First-principles data

tetragonal Ca2Sr2As2O (I4/mmm), holes by HSE06+SOC → Seebeck coefficient at 300 K (doping 1e+18 per cm³) 490 μV/K, Seebeck coefficient at 300 K (doping 1e+19 per cm³) 294 μV/K, Seebeck coefficient at 300 K (doping 1e+20 per cm³) 118 μV/K, Seebeck coefficient at 300 K (doping 1e+21 per cm³) 38 μV/K
Ba3YRhO6 (R-3c), holes by r²SCAN+SOC (remark: The holes are so heavy that they may hop rather than move in bands, which the calculation assumes) → Seebeck coefficient at 300 K (doping 1e+18 per cm³) 785 μV/K, Seebeck coefficient at 300 K (doping 1e+19 per cm³) 587 μV/K, Seebeck coefficient at 300 K (doping 1e+20 per cm³) 388 μV/K, Seebeck coefficient at 300 K (doping 1e+21 per cm³) 187 μV/K
alpha-BeH2 (Ibam), holes by HSE06+SOC → Seebeck coefficient at 300 K (doping 1e+18 per cm³) 655 μV/K, Seebeck coefficient at 300 K (doping 1e+19 per cm³) 458 μV/K, Seebeck coefficient at 300 K (doping 1e+20 per cm³) 268 μV/K, Seebeck coefficient at 300 K (doping 1e+21 per cm³) 106 μV/K
rhombohedral SrMgS2O8 (R-3), holes by r²SCAN+SOC (remark: The holes are so heavy that they may hop rather than move in bands, which the calculation assumes) → Seebeck coefficient at 300 K (doping 1e+18 per cm³) 802 μV/K, Seebeck coefficient at 300 K (doping 1e+19 per cm³) 604 μV/K, Seebeck coefficient at 300 K (doping 1e+20 per cm³) 407 μV/K, Seebeck coefficient at 300 K (doping 1e+21 per cm³) 221 μV/K
monoclinic NH4AsO2 (P21/c), conduction-band electrons by r²SCAN+SOC → Seebeck coefficient at 300 K (doping 1e+18 per cm³) -629 μV/K, Seebeck coefficient at 300 K (doping 1e+19 per cm³) -432 μV/K, Seebeck coefficient at 300 K (doping 1e+20 per cm³) -240 μV/K, Seebeck coefficient at 300 K (doping 1e+21 per cm³) -87 μV/K
tetragonal Ca2OTe (P4/nmm), conduction-band electrons by HSE06+SOC → Seebeck coefficient at 300 K (doping 1e+18 per cm³) -383 μV/K, Seebeck coefficient at 300 K (doping 1e+19 per cm³) -195 μV/K, Seebeck coefficient at 300 K (doping 1e+20 per cm³) -61 μV/K
HP-Bi2O3 (P31c), conduction-band electrons by r²SCAN+SOC → Seebeck coefficient at 300 K (doping 1e+18 per cm³) -367 μV/K, Seebeck coefficient at 300 K (doping 1e+19 per cm³) -179 μV/K, Seebeck coefficient at 300 K (doping 1e+20 per cm³) -52 μV/K, Seebeck coefficient at 300 K (doping 1e+21 per cm³) -38 μV/K
Ag3SiP7 (P21/m), holes by r²SCAN+SOC (remark: The undoped crystal's own electrons and holes change the coefficient by 10 μV/K or more up to 10¹⁸ per cm³ at 600 K and up to 10¹⁹ at 900 K, and the second set's often at heavier doping and lower temperature too. Those values hang on the gap, and on giving electrons and holes the same relaxation time. r2SCAN usually makes a gap too narrow. HSE06 gives these bands a gap of 0.96 eV) → Seebeck coefficient at 300 K (doping 1e+18 per cm³) 506 μV/K, Seebeck coefficient at 300 K (doping 1e+19 per cm³) 310 μV/K, Seebeck coefficient at 300 K (doping 1e+20 per cm³) 132 μV/K, Seebeck coefficient at 300 K (doping 1e+21 per cm³) 43 μV/K